Formula	Space group	System	Functional	Result	experiment
W2RuO6	#136	-	r²SCAN	net spin moment 0.00 μ_B/atom	-
AcAsS	#99	-	HSE	calculated min. direct gap 0.60 eV; calculated band gap with SOC 0.54 eV	-
V8BaO21	#2	-	the study of doping limits (r²SCAN, against HSE06's band edges)	EF − EV at the p-type doping limit 2.18 eV	-
SnKCl3	#19	-	r²SCAN+rVV10	ΔEf -1.66 eV atom⁻¹	-
Co2C	Pnnm	-	r²SCAN	ΔEf 0.25 eV atom⁻¹	formation enthalpy = 16.8 kJ/mol (298 K)
InAs3O6	P-1	-	r²SCAN	density 4.18 g/cm3; decomposition energy (negative if stable) 38 meV atom⁻¹; cohesion energy 4.18 eV atom⁻¹	-
BiLuO4	#141	-	r²SCAN+rVV10	net spin moment 0.00 μ_B/atom	-
Ni2V3Si	#227	-	GGA-PBEsol	volume 12.1 Å^3/atom	-
In3Ir2Y3	#189	-	r²SCAN	bulk modulus K 92 GPa	-
Sr5Pt2CuAgSb4Cl2	P2/m	-	r²SCAN+rVV10	volume 27.1 Å^3/atom	-
TiMoAl2Si2	F222	compare: mixture	LDA	V0 (LDA) 14.18 Å^3/atom; formation energy in the local density approximation -0.450 eV atom⁻¹	-
Zn8Ni5	#217	-	r²SCAN	net spin moment 0.00 μ_B/atom	-
CdBaO2	#152	-	r²SCAN+U	calculated min. direct gap 2.10 eV	-
Al19Cu6S32	#8	-	r²SCAN	ΔEf -1.09 eV atom⁻¹	-
Al2MgCS2	#164	-	DD-RSH-CAM	calculated energy band gap 1.39 eV	-
theta-TaN	P-6m2	-	r²SCAN+rVV10	density 15.12 g/cm3; cohesion energy 7.99 eV atom⁻¹; electronic density of states at the Fermi level N(EF) 0.027 per eV per atom	TaN (hexagonal, P-62m): cohesive energy = 7.8 eV per atom (atomization enthalpy at 298 K, thermochemical cycle); TaN (ε, hexagonal, P-62m): density = 13800 kg/m³